m-ZrO2, (v_O + Ga_Zr) complex, charge +2, spin 1/2, on the O site with 3 Zr at a mean 2.09 Å, about C1 symmetry, nucleus: Zr with 7 O at 2.03 to 2.68 Å, 2.68 Å from the atom with the most spin by HSE06 hybrid DFT -> quadrupolar coupling constant of ⁹¹Zr -68.0 MHz, η 0.18, N↑ − N↓ in the atom's Voronoi cell -0.005 electrons, s-projected spin magnetization within the atom's PAW sphere -0.001 electrons, d contribution to the site's PAW-sphere spin magnetisation -0.002 electrons
ordered Hf0.5Zr0.5O2 [Pc, #7], (W_Hf + N_O) complex, polar orthorhombic phase, Hf and Zr in alternate (001) planes, charge 0, spin 1/2, on the O site with 2 Hf and 1 Zr at a mean 2.11 Å, about C1 symmetry, nucleus: Zr with 7 O at 2.04 to 2.28 Å, 3.4 Å from the atom with the most spin by r2SCAN on HSE06 geometries (remark: not checked against measurements) -> quadrupolar coupling constant of ⁹¹Zr -21.2 MHz